At the a search for hops corrected in HSE06 (with a learned potential, which alone relaxed some or all structures) level, spinel ZnFe$_{2}$O$_{4}$ (space group Fd$\bar{3}$m) (ion: H, by: interstitial, directions: 3) shows an E$_{m}$ (H_i, 3D, HSE06) of 0.43 eV.